Computed values

Calculations on a nanosheet of Sc2SeTeS with LAK (remark: doubtful: it includes the strain energy of another functional's geometry) yield a formation energy of -1.62 eV per atom.